Simulation summary

r2SCAN+D3(BJ)-ATM predicts that a substitutional Sn impurity at the As site (Sn_As) (site 2 of 2) in In₇P₃As₄ (R3) (1 out of 8) (remark: doubtful: it includes the strain energy of another functional's geometry) has an energy of substitution of 1.8 eV.

r²SCAN gives a substitutional Te impurity at the S site (Te_S) (site 2 of 3) in Pb₆S₅Se (P-3m1) (1 out of 15) an energy of substitution of 0.7 eV.

HSE predicts that Ru substituting for Mo in Ti4MoC4N (R-3m) (1 in 4) (remark: doubtful: the cell isn't fully relaxed) has an energy of substitution of 1.4 eV.

DFT-LDA gives a substitutional Hg impurity at the Al site (Hg_Al) in Ti₃ZnAl (C2/c) (1 out of 6) (remark: doubtful: it includes the strain energy of another functional's geometry) an energy of substitution of 0.1 eV.

SevenNet-0 (machine-learned potential) gives a substitutional C impurity at the N site (C_N) (site 2 of 2) in Zr₄InN₃ (P6₃/mmc) (1 out of 18) an energy of substitution of 1.2 eV.

MACE-MPA-0 (machine-learned potential) gives a substitutional Mo impurity at the vanadium site (Mo_V) in A15 V₃Sn (Pm-3n) (1 out of 24) an energy of substitution of -0.1 eV.

BEEF-vdW predicts that a substitutional Hg impurity at the Zn site (Hg_Zn) in ZrCo₂Zn (P4/mmm) (1 out of 8) (remark: doubtful: it includes the strain energy of another functional's geometry) has an energy of substitution of 1.3 eV.

GGA-PBEsol predicts that a substitutional N impurity at the O site (N_O) in Ti₃SiO (Cmcm) (1 out of 6) has an energy of substitution of 1.3 eV.

DFT-LDA gives Al substituting for Mn in MnTe2 (P-3m1) (1 in 9) (remark: doubtful: it includes the strain energy of another functional's geometry) an energy of substitution of -0.8 eV.

MACE-MPA-0 (machine-learned potential) gives a substitutional Hf impurity at the Y site (Hf_Y) (site 1 of 2) in YPtAs (P6₃/mmc) (1 out of 12) an energy of substitution of 1.6 eV.

rVV10 predicts that Se substituting for Te (3-fold site) in AgTe3I (Pmna) (1 in 24) (remark: doubtful: it includes the strain energy of another functional's geometry) has an energy of substitution of 0.0 eV.

PET-OMat-S (machine-learned potential) gives In substituting for Sb in famatinite Cu3SbS4 (I-42m) (1 in 4) an energy of substitution of -1.0 eV.